When Au1 Ni7 (Fm3̄m, cubic) is calculated with LDA, the DOS near EF (about ±0.4 eV) is 1.576 states/eV per atom, the DOS spin polarization near EF is -58.55 % and the maximum atom-resolved spin moment is 0.641 μB.
When WMoGeSi3 (P4mm) is calculated with GGA-PBEsol, the DOS near EF (about ±0.4 eV) is 0.152 states/eV per atom.